| Compound | Symmetry | Theory | Remark | Enthalpy of formation [eV/atom] |
|---|---|---|---|---|
| rhombohedral Co3IrSi4 (cobalt iridium silicide) | R3 | r²SCAN | doubtful: it includes the strain energy of another functional's geometry | -0.51 |
| defect chalcopyrite HgGa2S4 | I-4 | GGA-PBEsol | - | -0.59 |
| Mn2HgSn | Pmmm | PET-OMat-S (machine-learned potential) | not the ground state | 0.26 |
| A15 Nb3Ge | - | r2SCAN+rVV10 | doubtful: it includes the strain energy of another functional's geometry | -0.32 |
| trigonal SnGe15 (tin germanide) | P3m1 | GGA-PBE | doubtful: it includes the strain energy of another functional's geometry | 0.06 |
| tetragonal MgCdGe2O4 | P4mm | rev-vdW-DF2 | - | -1.41 |
| orthorhombic TiSiO4 | Cmmm | GGA-PBE | - | -2.77 |
| huntite-type LaSc3B4O12 | - | GGA-PBE | - | -3.05 |
| monoclinic Zn3GeO4 | Cm | LDA | doubtful: it includes the strain energy of another functional's geometry | -1.44 |
| monoclinic Sc2AlGa3N6 (scandium aluminum gallium nitride) | P2/m | rSCAN | doubtful: it includes the strain energy of another functional's geometry | -1.00 |
| triclinic YSc2GaN4 (yttrium scandium gallium nitride) | P1 | LAK | doubtful: it includes the strain energy of another functional's geometry | -1.47 |
| rhombohedral Mg6SnO7 (magnesium tin oxide) | R-3m | r2SCAN+rVV10 | doubtful: it includes the strain energy of another functional's geometry | -2.65 |
| tetragonal Ni2NF | P-4m2 | GGA-PBEsol | - | -0.42 |
| NiCoPtAl3 | P4mm | PET-OMat-S (machine-learned potential) | - | -0.72 |
| rhombohedral Ru4Pb3Si (ruthenium lead silicide) | R3 | PET-OMat-S (machine-learned potential) | - | 0.36 |
| cubic Ba2NdPaO6 (barium neodymium protactinium oxide) | Fm-3m | MACE-MPA-0 (machine-learned potential) | - | -3.40 |